Compound, Symmetry, Functional, Result
BiGe2Te3Y6, No. 12, r²SCAN+rVV10, states at Fermi level with spin-orbit coupling 0.21 per eV per atom
K2Co3Se4, Fmmm, HSE, calculated least direct gap 2.19 eV
Fr2MgTe2, No. 72, r²SCAN+rVV10 shifted to the HSE06 gap, refractive index at 589 nm (along a) 2.22; refractive index at 589 nm (along b) 2.22; refractive index at 589 nm (along c) 2.27
Ti2AgN, R-3m, r²SCAN, permittivity at 633 nm (ε1) 3.1; permittivity at 633 nm (ε2) 14
AuGa2Mg5, No. 55, r²SCAN, permittivity at 633 nm (ε1) -26; permittivity at 633 nm (ε2) 24
Ni2PdY5, No. 140, r²SCAN, electrons outside the atoms per formula unit 0.05
GaIr2MgSr2, No. 72, r²SCAN, field gradient Vzz (Sr) 0.56 ×10²¹ V/m²; field gradient's asymmetry (Sr) 0.06; quadrupole coupling size (Sr) 4.14 MHz; highest NQR line (Sr) 0.690 MHz; field gradient Vzz (Mg) 0.26 ×10²¹ V/m²; field gradient's asymmetry (Mg) 0.32
Fe2Co2NiIrAl2, P-4m2, r²SCAN, volume 12 Å³/atom